Mg<sub>2</sub>ZrTi (P4mm) was studied in r2SCAN, where its magnetisation equals 0.015 T and its spin polarisation at Fermi level equals 18 %.
Within r²SCAN+rVV10, PbGa<sub>2</sub>I<sub>6</sub> (R3) is found to have an electron mass (in the ab plane) of 0.69 m_e and an electron mass (along c) of 6.3 m_e.
Tl<sub>3</sub>TmSc<sub>2</sub>Te<sub>6</sub> (C2/m) was studied in r²SCAN+rVV10 shifted to the HSE06 gap, where its refractive index at long wavelengths equals 3.15, its electronic permittivity equals 9.92, its refractive index at 589 nm equals 3.89, its birefringence at long wavelengths equals 0.112, its birefringence at 589 nm equals 0.098 and its onset of direct absorption at 1 per μm equals 1.77 eV.
Cd<sub>4</sub>Te<sub>3</sub>Se (P-43m) was studied in r²SCAN+rVV10, where its distance to the next valence band equals 0.00 eV.
KSbP<sub>2</sub>Se<sub>6</sub> (P2<sub>1</sub>) was studied in r²SCAN+rVV10, where its gap slope with pressure equals -61.0 meV/GPa, its computed gap slope with log volume equals 1.11 eV, its computed least direct gap slope with log volume equals 0.77 eV and its hydrostatic bulk modulus equals 18.3 GPa.
Li<sub>3</sub>Ni(CO<sub>3</sub>)(PO<sub>4</sub>) (P2<sub>1</sub>/m) was studied in r²SCAN+U, where its distance to the next valence band of its spin equals 0.01 eV.
K<sub>3</sub>AgMg<sub>2</sub>F<sub>9</sub> (C2/m) was studied in r2SCAN, where its energy of formation equals -3.04 eV/atom.
Within r²SCAN+rVV10, C₁₆H₁₀AuN₆NaS₆ (P2₁/c) is found to have an elastic constant (C46) of -0.9 GPa.